Calculated properties

Ni5Ga3 (Cmmm) by r2SCAN => density of states within about 0.4 eV of the Fermi level 0.452 states/eV per atom
Zr3FeN (Cmcm), Co substituting for Fe, 1 in 6 by r2SCAN => density of states within about 0.4 eV of the Fermi level 0.711 states/eV per atom, spin polarisation near the Fermi level -11.57 %, net spin moment of the cell 5.332 μB
Ta3Nb2Te4 (Cm) by MS1 => density of states within about 0.4 eV of the Fermi level 0.573 states/eV per atom
MgZr2ScRu2 (I4mm, No. 107) by r2SCAN => density of states within about 0.4 eV of the Fermi level 0.571 states/eV per atom, energy of mixing from MgSc3Ru2 and MgZr3Ru2 in the P4/mmm structure -8.026 meV/atom
La2Pt3HfGe4 (C222, No. 21), Sb atom occupying a Ge lattice site (site 1 of 3), substitution level 1/12 by HSE06 => density of states within about 0.4 eV of the Fermi level 0.282 states/eV per atom
La2IrSn8 (Cmmm), Bi substituting for Sn (site 2 of 3), 1 in 24 by r2SCAN+SOC => density of states within about 0.4 eV of the Fermi level 0.429 states/eV per atom
MgCo6GaC2 (Fm-3m, No. 225), neutral vacant Mg site, 40-atom simulation cell by v2-sregTM => density of states within about 0.4 eV of the Fermi level 0.681 states/eV per atom, spin polarisation near the Fermi level -1.86 %, net spin moment of the cell 14.59 μB, largest spin moment on one atom 0.748 μB
Ti4GeSi (P4/mcc), neutral Ge vacancy, 24-atom cell by N12 => density of states within about 0.4 eV of the Fermi level 0.878 states/eV per atom
Ba3MgY3Se8 (R-3m, No. 166), neutral antisite Mg on the Se sublattice (6-fold site), 30-atom simulation cell by HSE06 => density of states within about 0.4 eV of the Fermi level 0.286 states/eV per atom
Ti5In (P-62m, No. 189), neutral vacant Ti site (next to 2 In and 10 Ti), 36-atom simulation cell by LDA => density of states within about 0.4 eV of the Fermi level 1.229 states/eV per atom
ordered W0.25Mo0.75C (Pmn21, No. 31) by rev-vdW-DF2 => density of states within about 0.4 eV of the Fermi level 0.213 states/eV per atom
La2Pt4SnSi3 (P-4m2) by rVV10 => density of states within about 0.4 eV of the Fermi level 0.524 states/eV per atom